Computed values

SnBi2Sb2 [P3m1, trigonal], wavelength: 633, thickness: 10
functional: r²SCAN+rVV10
lowest principal plasma energy: 3.00 eV
ωp,mid/ωp,max (principal values): 1
spectral reflectance at 633 nm: 87 %
−Re(ε)/Im(ε) at a wavelength of 633 nm: 2.05
CIELAB L*: 95
CIELAB red–green component: 0.00

Mg2GaTi9N12 [P-3m1]
functional: r²SCAN
lowest principal plasma energy: 5.09 eV
ωp,mid/ωp,max (principal values): 1
solar absorptance of a flat surface: 45 %
visible light transmittance of a film 10 nm thick: 74 %
−Re(ε)/Im(ε) at a wavelength of 633 nm: 0.22
spectral reflectance at 633 nm: 27 %

Sr2Te5F2 [Cmcm, orthorhombic]
functional: r²SCAN
lowest principal plasma energy: 0.04 eV
ωp,mid/ωp,max (principal values): 0.97
solar absorptance of a flat surface: 32 %
visible light transmittance of a film 10 nm thick: 74 %
−Re(ε)/Im(ε) at a wavelength of 633 nm: 8.27
spectral reflectance at 633 nm: 69 %

Rb2Nb3W3O14F4 [Pmm2, orthorhombic]
functional: r²SCAN
lowest principal plasma energy: 0.42 eV
ωp,mid/ωp,max (principal values): 0.51
solar absorptance of a flat surface: 68 %
visible light transmittance of a film 10 nm thick: 84 %
−Re(ε)/Im(ε) at a wavelength of 633 nm: 0.00
spectral reflectance at 633 nm: 14 %